Q: What does r2SCAN+rVV10 give for 7.5 HCl/nm² adsorbed on hydroxylated monoclinic ZrO2(001) with an initial bridging-OH coverage of 7.5 nm⁻² (in-plane supercell area: 1.07 nm2) (remark: a rebuilt layer, which a real surface needn't reach; from a provisional projection)?
A: The mean Cl-Zr ICOHP for added chlorine bonded to 1 Zr is -3.46 eV and the ICOBI bond index of the Cl–Zr bonds, averaged over added Cl with Zr coordination number 1 is 0.57.

Task: estimate the GGA-PBEsol result for the band of the rock of CH2 bonded to two C (the higher in wavenumber of 2 such; one mode per cell) at the reacting site after the step Ru(chd)(CO)3 → Ru(chd)(CO)2* + CO (chd = 1,3-cyclohexadiene) on hydroxyl-covered (0001) face of alpha-Al2O3 with 15.3 bridged OH groups/nm² (slab model with a cell area of 1.4 nm²) (remark: such values missed their lab check in r2SCAN+rVV10; the product may have lower forms).
Answer: ω_harm 1004 1/cm

Q: What does r2SCAN meta-GGA give for an O atom (bonded to 2 In and 1 Ga; 3.72 Å from the defect) at an O vacancy (charge +2; the missing O was bonded to 2 Ga and 1 Zn; nearest metals Ga at 1.7 Å, Ga at 2.3 Å, Zn at 2.5 Å, Ga at 3.4 Å and Zn at 3.7 Å) in amorphous In-Ga-Zn oxide (In:Ga:Zn = 2:3:1) (remark: not checked against measurements; a learned potential made the glass; includes a lasting rearrangement of the glass; without the cell's charged background, about 0.2 eV higher per unit of positive charge; with the core hole its sign may differ)?
A: The O 1s XPS binding energy shift (initial-state approximation) referenced to the mean of all O sites in the defect-free film is -0.08 eV and the O 1s binding energy shift in the initial-state approximation, relative to the same atom without the defect is 0.31 eV.

Q: What does RPBE on r2SCAN geometries give for interstitially incorporated La in amorphous Ru50Zr50 (atom relaxed after insertion at the largest voids, unweighted mean over sites) (remark: the same calculation in r2SCAN missed its lab check; a learned potential made the glass; single hops understate the barrier to diffusion)?
A: The min Em (single hop) is 1.33 eV.